Calculated properties

## bare GaN(10-10) slab, recoil ejection of Ga from the surface, kick along the outward normal to the Ga atom, which has 3 Ga-N bonds to the surface and lies 0.26 Å below the highest atom, 0.99 nm² cell at 0 K, one trajectory after a recoil of 10.3 eV
r²SCAN molecular dynamics results
force on Ga at 9.87 fs (positive back toward the surface): 3.68 eV/Å
force on Ga at 21.14 fs (positive back toward the surface): 3.77 eV/Å
force on Ga at 34.19 fs (positive back toward the surface): 1.88 eV/Å
force on Ga at 46.35 fs (positive back toward the surface): 1.85 eV/Å
force on Ga at 62.44 fs (positive back toward the surface): 1.84 eV/Å
force on Ga at 79.28 fs (positive back toward the surface): 1.52 eV/Å